CdFe₂O₄ [I4₁/amd, #141] | GGA-PBEsol | average volume per atom 12 A^3/atom